Formula; Space group; Method; Cell volume per atom [A^3/atom]
Co2RbP2; No. 139; r²SCAN; 18.5
ZrTi2O2; Cmmm; r²SCAN; 12.2
LiSrGa3; R-3m; r²SCAN; 21.6
LiSbN2; No. 166; r²SCAN; 11.1
La4PbI5; No. 12; r²SCAN+rVV10; 39.8
PdNiAs; No. 189; r²SCAN; 13.8
Sn2Y3Ge3; No. 63; r²SCAN+rVV10; 23.3
BeICl; No. 55; r²SCAN+rVV10; 30.1
ScAlGe; I4/mmm; r²SCAN; 17.9
PdBe3S4; No. 131; HSE; 15.4
YLiS2; No. 166; r²SCAN; 20.4
Na4Bi2Te; I4/mmm; optB86b-vdW; 29.8